[r2SCAN on r2SCAN+rVV10 geometries] Ga2O3 (amorphous), reaction Ga-O + H2O → Ga-OH + H-O of one molecule with one Ga-O bond, at one 1.84 Å bond picked as typical, with the attacked Ga bonded to 5 O, and the leaving O to 3 Ga at angles of 99° and 129° to the bond (remark: not checked against measurements; a learned potential made the glass; other bonds change too; the search is unsure in glasses with a metal): energy of the unreacted molecule adjacent to the bond vs. the isolated molecule and guest-free glass = -0.58 eV
[HSE06] a regular Si-Si bond near the interface of Si4O5N2 on Si(001), 1.0 Å into the Si from interface 1, total charge 0, reaction: Si-Si + H2O → Si-OH + H-Si (remark: one path at one site in one model; not checked against measurements): barrier for the forward reaction = 2.16 eV, backward barrier = 1.85 eV, EFS − EIS = 0.31 eV